Simulation summary

- N-Nb2O5, biaxially strained by +2% in the (001) plane, cell otherwise fixed: EV93 calculated VBM–CBM gap 2.1 eV [lab value: Nb2O5 (phase not stated): band gap 3.4 eV (n-type)]
- C10H6Te2 (P-1): EV93 calculated VBM–CBM gap 2.2 eV
- hafnium gallium nitride Hf2GaN (R-3m): mBEEF calculated VBM–CBM gap 0.0 eV
- C11b NbSi2: HSE03 calculated VBM–CBM gap 0.0 eV [lab value: NbSi2 (phase not stated): band gap 0 eV (metallic, no gap)]